Calculated properties

Task: estimate the r2SCAN meta-GGA result for a platinum interstitial defect in W$_{2}$C (tungsten hemicarbide) [P$\bar{3}$1m, trigonal].
Answer: q$_{Bader}$(Pt) -0.56 e, magnetic moment on the Pt atom 0 μB, trace of the relaxation volume tensor 15.8 Å3, d$_{min}$(Pt-C) 2.16 angstrom and d$_{min}$(Pt-W) 2.53 angstrom